First-principles data

We ran rev-vdW-DF2 on an ordered monolayer of the alcohol C4H10O (R-OH → RO* + ½ H2, R = butyl) on bare Rh(111) (5.36 molecules per nm², 1 per cell) (remark: this kind of calculation missed its lab check; such tilts were far too large) and found that its tilt angle of the tails relative to the surface normal is 30 °.
We ran rev-vdW-DF2 on an ordered monolayer of the carboxylic acid C13H23F3O2 (R-COOH → RCOO* + ½ H2, R = 12,12,12-trifluorododecyl) on bare Ir(111) (3.14 molecules per nm², 1 per cell) (remark: this kind of calculation missed its lab check; such tilts were far too large) and found that its tilt angle of the tails relative to the surface normal is 54 °.
When an ordered monolayer of the phosphonic acid C18H39O3P (R-PO(OH)2 → RPO3H* + ½ H2, R = octadecyl) on adsorbate-free Pt(111) surface (molecules packed at 3.75 per nm², 1 to a cell) is calculated with rev-vdW-DF2 (remark: this kind of calculation missed its lab check; such tilts were far too large), the tilt angle of the tails relative to the surface normal is 50 °.
When an ordered monolayer of the carboxylic acid C12H24O3 (R-COOH → RCOO* + ½ H2, R = 11-hydroxyundecyl) on bare Al(111) (4.84 molecules per nm², 1 per cell) is calculated with rev-vdW-DF2 (remark: this kind of calculation missed its lab check; such tilts were far too large), the tilt angle of the tails relative to the surface normal is 35 °.
When an ordered monolayer of the sulfonic acid C10H5F17O3S (R-SO3H → RSO3* + H*, R = 1H,1H,2H,2H-perfluorodecyl, H* on a surface anion) on bare m-HfO$_2$(001) surface (molecules packed at 1.9 per nm², 1 to a cell) is calculated with rev-vdW-DF2 (remark: this kind of calculation missed its lab check; such tilts were far too large; includes a rearrangement of the surface), the tilt angle of the tails relative to the surface normal is 63 °.